DFT results

Sc2In2S (R-3m); DFT-LDA; calculated energy band gap: 0.00 eV